Computed values

Calculations on rhombohedral molybdenum disulfide (+1.6% uniaxial strain along [11-20]) with PBE+D3(BJ) yield a mean transverse strain of -0.363 %. With PBE, we obtain for Ti7Nb2 [P-6m2] (-0.8% uniaxial strain along [0001]) a mean transverse strain of 0.192 %.